DFT results

HSE06 on r2SCAN geometries gives the extrinsic stacking fault on (0001) in ZnS (P63mc) an electron potential-energy step across the fault, towards the cation face of -0.042 eV. HSE06 on r2SCAN geometries gives the coherent twin boundary on (111) in ZnTe (F-43m) (a rotation twin, under 3% tensile strain along the plane's normal, counting the work against that constant stress) an electron potential-energy step across the fault, towards the cation face of -0.004 eV. LDA on r2SCAN geometries predicts that the two-layer Shockley-type stacking fault with the Zhdanov sequence (6,2) on (0001) in SiC (P63mc) (4H polytype, Zhdanov numbers counted towards the Si face) has an electron potential-energy step across the fault, towards the cation face of -0.251 eV. HSE06 on r2SCAN geometries gives the T2-type planar fault (I3) lying on (0001) in CdSe (P63mc) an electron potential-energy step across the fault, towards the cation face of -0.056 eV. LDA on r2SCAN geometries predicts that the I1 stacking fault on (0001) in InN (P63mc) has an electron potential-energy step across the fault, towards the cation face of -0.087 eV. PBEsol on r2SCAN geometries gives the intrinsic SF on (111) in CdTe (F-43m) (under 2% compressive biaxial strain in the plane) an electron potential-energy step across the fault, towards the cation face of -0.002 eV. LDA on r2SCAN geometries gives the extrinsic stacking fault on (111) in BP (F-43m) an electron potential-energy step across the fault, towards the cation face of -0.099 eV. HSE06 on r2SCAN geometries predicts that the intrinsic stacking fault on (111) in GaAs (F-43m) has an electron potential-energy step across the fault, towards the cation face of 0.004 eV. PBEsol on r2SCAN geometries predicts that the intrinsic SF on (111) in BAs (F-43m) (under 2% tensile biaxial strain in the plane) has an electron potential-energy step across the fault, towards the cation face of -0.075 eV. PBEsol on r2SCAN geometries gives the I2 stacking fault on (0001) in AlN (P63mc) (under 2% compressive biaxial strain in the plane) an electron potential-energy step across the fault, towards the cation face of -0.438 eV. HSE06 on r2SCAN geometries predicts that the (0001) I2 intrinsic stacking fault in BN (P63mc) has an electron potential-energy step across the fault, towards the cation face of -0.082 eV. PBEsol on r2SCAN geometries predicts that the four-layer ABC-stacked (cubic) inclusion on (0001) in GaP (P63mc) (both faces together) has an electron potential-energy step across the fault, towards the cation face of 0.018 eV.